Calculated properties

* bare Ru(0001) surface, reaction OMe* + H* → MeOH (ligand's removal by adsorbed hydrogen; following MeOH → OMe* + H*), 1.01 nm² cell: rev-vdW-DF2//r2SCAN+rVV10 (remark: not checked against measurements) ΔE to the non-interacting products (reaction energy) 1.42 eV, reaction energy to the adsorbed products, before desorption 0.67 eV, desorption energy of the volatile product 0.74 eV